Calculated properties

gaseous SiF4(NH3), name: amminetetrafluorosilicon by G0W0@ωB97X-D3(BJ)//ωB97X-D3(BJ) (remark: not checked against measurements) → binding energy of occupied level 9 counted down from the HOMO, degenerate levels counted once 20.1 eV, binding energy of occupied level 10 counted down from the HOMO, degenerate levels counted once 30.2 eV, binding energy of occupied level 11 counted down from the HOMO, degenerate levels counted once 36.3 eV, binding energy of occupied level 12 counted down from the HOMO, degenerate levels counted once 37.5 eV